First-principles data

Q: What does HSE06 give for Ti2Ge (space group #139) (remark: doubtful: it includes the strain energy of another functional's geometry)?
A: The heat of formation is -0.5 eV/atom.

Q: What does r²SCAN give for Ir2InAl (space group P4/mmm)?
A: The lowest zone-center optical phonon frequency (negative if imaginary) is 82.13 cm^-1.